{"compound": "Pt₃AuZn₂", "space_group": "P4/mmm, No. 123", "method": "HSE06", "average DOS within approximately ±0.4 eV of the Fermi level [states/eV per atom]": 0.256}
{"compound": "TaIrNiZn", "space_group": "I4̄m2, No. 119", "system": "Fe-on-Ir substitution, substitution level 1/8", "method": "HSE06", "substitutional energy [eV]": 2.82}